First-principles data

alpha-Al2O3 (R-3c), C on the O site, charge -1, 1 unpaired electron, no free-carrier scattering, 1e20 defects/cm³, averaged over directions; PBEsol (partly with r2SCAN force constants) + T-matrix and Boltzmann transport (remark: the same calculation in r2SCAN missed its lab check on dopants that give free carriers; the defect's scattering is probably a little low; leaves out scattering by the defect's spin or reorientation); loss of lattice thermal conductivity (LTC) at 300 K 6.8 %; increase in thermal resistivity at 300 K 2.0 m K/kW
the gas-phase reaction Sn(OMe)4 → SnH(OMe)3 + HCHO; transition-state theory on CCSD(T)//PBE0-D3(BJ) (remark: not checked against measurements); log10 of the high-pressure-limit rate constant in s⁻¹ at 200 °C -10.9; log10 of the high-pressure-limit rate constant in s⁻¹ at 300 °C -6.7; log10 of the high-pressure-limit rate constant in s⁻¹ at 400 °C -3.7
non-crystalline HfO2 with 6.7 surface OH groups per square nanometer, reaction O-H* + HfCp2Cl2 → O-Hf(C5H5)2Cl* + HCl (HfCp2Cl2 = dichlorobis(cyclopentadienyl)hafnium) at a full inhibitor layer of aniline (bound by aniline + OH* → C6H6N* + H2O; 4.2 per nm²), 1.19 nm² cell, gas at 10 Pa; transition-state theory on HSE06-D3(BJ)//r2SCAN+rVV10 (remark: not checked against measurements; from a constrained structure, not a true saddle; one patch of a glass that a learned potential made; with estimated vibrations); log10(k/s⁻¹) from the adsorbed state at 250 °C -28.8
fluorine interstitial (F_i) in amorphous In-Zn oxide with In:Zn = 1:1, at a site where it rests at charge -1 as a fluoride ion, with F bonded to Zn at 2.00 Å, Zn at 2.11 Å, Zn at 2.27 Å, Fermi level at the conduction band minimum, against ½F2; HISS (remark: a learned potential made the glass; not checked against measurements; one site in one model); E_form, charge state -1 -3.15 eV
TiSi2 (Fddd), free-standing 1.7 nm thick (001) film, with a the shortest axis and c the longest, 8 atomic layers, with 5.1 O atoms/nm² adsorbed in an ordered layer on the top face, 300 K, current along [100]; r2SCAN (remark: not checked against measurements); ballistic conductance divided by width (G_b/W) 10.9 G₀/nm; ballistic conductance per unit area 0.496 ×10¹⁵ S/m²; bulk-normalized ballistic conductance per area 0.741; σ/σ_bulk (same constant τ) 0.511; ballistic conductance normalised by that of the bare film for the same transport direction 0.953
Al-terminated fluorite AuAl2(111) with a flat, clean surface, cut with its top layer 0.87 Å above the next (Au) layer, primitive surface cell; PBEsol + Boltzmann transport (remark: the same calculation in r2SCAN missed its lab check on pure metals); diffusivity of surface scattering, 1 - p (0 if perfectly specular) 0.569; Δρ·d per surface, thick-film limit 11.46 μΩ cm nm; diffuse scattering fraction 1 - p before relaxation (0 for specular scattering) 0.599; (ρ_film − ρ_0)·t/2 for a thick film with two identical, totally diffuse surfaces 20.12 μΩ cm nm
gaseous Zr(OMe)4(OH2), name: aquatetramethoxozirconium; binary-encounter-Bethe (BEB) theory on Hartree-Fock orbitals with an ωB97M-V threshold (remark: not checked against measurements; Hartree-Fock's electronic state may differ from DFT's); electron-impact total ionization cross section (TICS) at 10 eV 0.0828 Å²; electron-impact total ionization cross section (TICS) at 12 eV 0.586 Å²; electron-impact total ionization cross section (TICS) at 15 eV 2.36 Å²; electron-impact total ionization cross section (TICS) at 20 eV 6.66 Å²; electron-impact total ionization cross section (TICS) at 30 eV 14.1 Å²; electron-impact total ionization cross section (TICS) at 50 eV 21.0 Å²
low-cristobalite SiO2(101) (single-silanol coverage: 4.9 nm⁻²), band of the O-H stretch of OH bonded to Si (2 modes per cell) at the reacting site before the step O-H* + SiMe2(NMe2)2 → O-SiMe(NMe2)2* + CH4, 1.6 nm² cell; rev-vdW-DF2; average bond length for the stretching mode 0.976 Å
t-Hf0.5Zr0.5O2:Mg (P42/nmc) with 6.25% Mg on the cation sublattice and 3.12% charge-compensating V_O on the O sublattice, clamped to the polar phase's (001) plane at -2% biaxial strain, in its own lowest orientation, one quasi-random Hf15Zr15Mg2O62 cell; r2SCAN (remark: not checked against measurements; the tetragonal cell is distorted, and is tetragonal only on average); average high-frequency dielectric constant ε_∞ 4.76
diamond cubic Si, defect pair of Te on a lattice site and O in an interstitial position, charge +2, atom: Te with 4 Si at 2.57 to 2.63 Å and 1 O at 3.04 Å, part of the defect; r2SCAN ΔSCF (remark: such values missed their lab check, which had only other elements; one k-point can split like atoms by about 0.3 eV); Te 3d XPS chemical shift vs. Te on the Si site (q = +2) -0.16 eV; initial-state component of the Te 3d XPS chemical shift, referenced to tellurium substituting for silicon in the +2 charge state -0.19 eV; final-state screening term in ΔE_B(Te 3d) relative to Te_Si(q = +2) 0.03 eV
Rh (fcc)/ZrSi2 (C49) interface in the (111)/(001) orientation, listed from the bottom up, matched at 17:4 surface cells, strained by up to 2.2%, each crystal's close-packed rows turned from the last one's by 11°; r2SCAN (remark: an idealized interface); interlayer spacing between the lower Rh and the upper ZrSi2 1.98 Å; d_min(Rh–Si) across the lower Rh/upper ZrSi2 interface 2.25 Å; d_min(Rh–Zr) across the lower Rh/upper ZrSi2 interface 2.45 Å
Rh (Fm-3m), I trapped at a vacancy, I next to 12 Rh, including the vacancy's formation, I taken from HI with release of H2; RPBE on rescaled r2SCAN geometries (remark: not checked against measurements); solution energy without ZPE correction 2.66 eV; energy of dissolution (r2SCAN ZPVE included) 2.68 eV
the reaction MoO2Cl2* → MoO2Cl* + Cl* on Mo(110); rev-vdW-DF2 (remark: it probably has a faster way to split); breaking Mo-Cl bond distance at the TS 3.09 Å; magnitude of the TS imaginary frequency with the slab atoms held fixed 112 cm-1; total net Bader charge of the adsorbed species in the TS geometry -2.39 e; ZPE correction to the forward barrier -0.01 eV
clean TiN (100) facet, reaction [C2H3O2]* + Ru(EtCp)(dmpd) → dmpd* + [C2H3O2]Ru(EtCp)* (Ru(EtCp)(dmpd) = (2,4-dimethylpentadienyl)(ethylcyclopentadienyl)ruthenium) at a full inhibitor layer of acetic acid (bound by AcOH → C2H3O2* + ½ H2; 5.6 per nm²), 1.78 nm² cell, gas at 10 Pa; transition-state theory on optB88-vdW//r2SCAN+rVV10 (remark: not checked against measurements; from a constrained structure, not a true saddle; its electronic state is in doubt; the final products' energy is unknown; with estimated vibrations); log₁₀ of the net reaction rate per surface site (s⁻¹) at 150 °C, side reactions ignored -60.3; log₁₀ of the net reaction rate per surface site (s⁻¹) at 250 °C, side reactions ignored -49.0; log₁₀ of the net reaction rate per surface site (s⁻¹) at 350 °C, side reactions ignored -41.4
antipolar Pbca phase of HfO2 with Ca substituted on 3.12% of the cation sites and 1.56% of the O sites vacant for charge compensation, clamped to the polar phase's (001) plane at 0% biaxial strain, in its own lowest orientation, one quasi-random Hf31CaO63 cell; r2SCAN (remark: not checked against measurements); film energy relative to the polar orthorhombic phase (Pca2_1) film -13.2 meV per formula unit
CHCHCHCHCH on Ni(111); rev-vdW-DF2; net Bader charge of the adsorbate -0.77 e; Δφ on adsorption at 0.85 nm² per adsorbate -1.02 eV; highest harmonic vibrational frequency of the adsorbate 3042 cm-1
the gas-phase dissociative ionization e⁻ + Ti(NEt2) → Ti + NEt2⁺ (rearranged) + 2 e⁻; PBE0-D3(BJ)//ωB97X-D3(BJ) (remark: not checked against measurements; a ground state's spin is unsure); 0 K thermochemical limit for the reaction 8.25 eV
Cu_4/β-Mo2N(001) (bare surface), lowest heaped or upright form; PBEsol (remark: the heaped form may be barely stable, or a saddle); minimum Cu–Cu distance within the cluster 2.32 Å; shortest bond length to surface N 1.93 Å; Σq_Bader over the cluster atoms -0.05 e; sum of the Hirshfeld spin moments of the cluster atoms 0.0 Bohr magnetons; adhesion energy of the cluster to the support, without cluster relaxation energy (positive = attractive) 6.85 eV
a-Si3N4 slab terminated by NH2 (4.3 nm⁻²) and NH (4.3 nm⁻²), inhibitor layer of trichloro(propyl)silane (bound by Si(nPr)Cl3 + H* → SiC3H7Cl2* + HCl), 1.16 nm² cell; optB88-vdW//r2SCAN+rVV10 (remark: r2SCAN+rVV10 missed its lab check on layers' densities and losses; one patch of a glass that a learned potential made; sensitive to the site; the slab has a lower form); reaction energy per added molecule from 0 to 0.9 per nm² -0.70 eV; reaction energy per added molecule from 0.9 to 1.7 per nm² -0.45 eV; reaction energy per added molecule from 1.7 to 2.6 per nm² -0.09 eV; reaction energy per added molecule from 2.6 to 3.4 per nm² 0.50 eV
gas-phase dissociation Ta(OMe)5 → Ta(OMe)4 + OCH3; ωB97M-V//ωB97X-D3(BJ) (remark: not checked against measurements); bond dissociation energy at 0 K 4.39 eV
Cu2O(100) with 5.6 bridging OH per nm² (a model of copper's native oxide), reaction Ru(cymene)(chd) → Ru(cymene)* + chd (with one of the surface's OH pulled off it and onto the Ru in the product's settled form; Ru(cymene)(chd) = (1,3-cyclohexadiene)(p-cymene)ruthenium), 1.43 nm² cell, gas at 10 Pa; transition-state theory on r2SCAN+rVV10 (remark: this method missed its lab check on sticking probabilities; a higher saddle may lie on the way; a lower path may exist; crowded by its periodic images; the saddle may be that of another motion; with estimated vibrations); Arrhenius activation energy of the surface reaction starting from the adsorbed state at 250 °C 2.52 eV; log10 of the prefactor of the reaction from the adsorbed state in s⁻¹ at 250 °C 11.2; log10(k/s⁻¹) from the adsorbed state at 250 °C -13.0
neutral Os atom interacting with a neutral Bi atom in vacuum, lowest electronic state found, classical scattering by the repulsive part of the potential, by centre-of-mass energy; scalar-relativistic PBE0 (remark: not checked against measurements); momentum transfer cross-section σ_mt at a collision energy of 100 eV 6.10 Å²; momentum transfer cross-section σ_mt at a collision energy of 300 eV 4.05 Å²; momentum transfer cross-section σ_mt at a collision energy of 1000 eV 2.38 Å²; momentum transfer cross-section σ_mt at a collision energy of 3000 eV 1.38 Å²
aqueous species Cu(NH3)3(H2O)2²⁺, square pyramidal, doublet; ωB97M-V/SMD//B3LYP-D4 with no outer waters; lowest Wiberg bond order from Cu to ammonia 0.25; highest Wiberg bond order from Cu to ammonia 0.26; lowest Cu–OH2 Wiberg bond index 0.07; Cu–H₂O Wiberg bond order (highest value) 0.14
gas-phase reaction CH3C(CH2)OH → CH2C(CH2)OH + H; a collision-limit estimate on CCSD(T)//PBE0-D3(BJ) with Lindemann falloff (remark: not checked against measurements); log10 of an upper bound on the rate constant in s⁻¹ at 300 °C, in 100 Pa of N2 -17.6
GaN (wurtzite), Y content 16.7% of cation sites, (0001) film at -1% biaxial strain, one quasi-random Ga40Y8N48 cell, uniform polarization reversal through the layered hexagonal structure; LDA (remark: the same calculation in r2SCAN+rVV10 missed its lab check; real films switch at far lower fields); intrinsic coercive field from max. dE/dP along the path, forward switching 40.4 MV/cm; ideal coercive field from the steepest point of the switching energy profile, backward 40.3 MV/cm
the gas-phase dissociative electron attachment e⁻ + 4-MeOC6H4NH2 → C6H6NO⁻ (SMILES Nc1ccc([O])cc1) + CH3, parent molecule: 4-methoxyaniline; B2GP-PLYP-D3(BJ)//ωB97X-D3(BJ) (remark: not checked against measurements); 0 K thermochemical limit for the reaction 0.65 eV
SiF2I2 on Si-terminated CoSi2(111); rev-vdW-DF2 (remark: this method missed its lab check); surface binding energy of the adsorbate, E_b (negative if bound) -0.47 eV; ΔE_form (ref. HF(g), SiH4(g), HI(g), H2(g)) -4.23 eV
CaNi12B6 (R-3m), r2SCAN structure; PBEsol + Boltzmann transport with a constant mean free path (remark: the same calculation in r2SCAN missed its lab check); Hall carrier concentration n_H at 295 K (from the magnitude of the mean R_H) 12.4 ×10²² cm⁻³; Hall mobility per nm of mean free path at 295 K 0.356 cm²/(V s)
aqueous cleavage of the Si-N bond of Si(OH)3-N(SiH3)2 (a cluster model of silicon nitride) by HO2⁻ (keeping its O-O bond), 3 further explicit waters, etchant at 1 mol/L, associative path; r2SCAN-D4/SMD//B3LYP-D4 (remark: this method missed its lab check); reactant-complex free energy at 25 °C, referenced to the free reactants -22.7 kJ/mol; Gibbs energy of activation Δ‡G for TS1 measured from the isolated reactants (formation of the Si-O bond, 25 °C) 21.3 kJ/mol; relative free energy ΔG of the adduct IM1 at 25 °C (separated reactants taken as zero) 9.1 kJ/mol; Gibbs free energy of the second intermediate (adduct) relative to the separated reactants at 25 °C 45.4 kJ/mol; relative free energy of the product complex (PC) at 25 °C, with the sum of the isolated reactants set to zero -32.0 kJ/mol
neutral Zr atom interacting with a neutral Tc atom in vacuum, lowest electronic state found, spin-unrestricted; scalar-relativistic r2SCAN; twice the total spin projection (2S_z) at 0.9 Å 1; twice the total spin projection (2S_z) at 1 Å 1; twice the total spin projection (2S_z) at 1.1 Å 1; twice the total spin projection (2S_z) at 1.2 Å 1; twice the total spin projection (2S_z) at 1.3 Å 1; twice the total spin projection (2S_z) at 1.4 Å 1
WC (P-6m2), free-standing 1.33 nm diameter [0001] nanowire, 38 atoms per repeat, as W19C19, 300 K, current along the wire; RPBE on rescaled r2SCAN geometries (remark: not checked against measurements; partly reconstructed from the ideal cut; functionals differ widely on its moments; the k-mesh may miscount a channel); conductance in the ballistic limit 11.2 G₀; ballistic conductance per unit area 0.610 ×10¹⁵ S/m²; bulk-normalized ballistic conductance per area 2.67; σ/σ_bulk (same constant τ) 1.75
ZrO2 with the monoclinic P21/c structure and dual cation substitution by Sc (12.5%) and Ta (12.5%), stress-free, one quasi-random Zr24Sc4Ta4O64 cell; r2SCAN (remark: not checked against measurements); short lattice constant of the pseudocubic cell 5.120 Å; median of the three pseudocubic lattice parameters 5.192 Å; longest pseudocubic lattice parameter 5.301 Å